Simulation summary

PBEsol predicts that interstitial C at the asymmetric 40.5° grain boundary (5 -14 3)/(-5 -13 6) (Σ23) in bcc Mo (site ranked 3 of 82 from the most stable by a learned potential, 0.66 solute atoms per nm²) (remark: not checked against measurements) has a segregation energy from its most stable site in bulk Mo (negative if bound) of -2.26 eV.